DFT results

When Tl3VO4 in Imm2 (+0.75% uniaxial strain along [100]) is calculated with r2SCAN meta-GGA, the lowest optical phonon at the zone centre (negative if imaginary) is 23.06 cm⁻¹, the mean electronic relative permittivity is 5.195 and the long-wavelength refractive index (mean over directions) is 2.279.